First-principles data

formula, space group, case, theory, remark, quadrupole coupling eQVzz/h of ¹⁷O [MHz], net spin on the atom (in its Voronoi cell) [electrons]
HfO2, Pca21, "Al on Hf's site next to a vacancy of O, charge +2, spin 1/2, on the O site with 4 Hf at a mean 2.18 Å, about C1 symmetry, nucleus: O with 1 Al at 1.93 Å and 2 Hf at 2.32 to 2.50 Å, with the most spin", r2SCAN on HSE06 geometries, the electron may be partly the host's own, -10.9, 0.683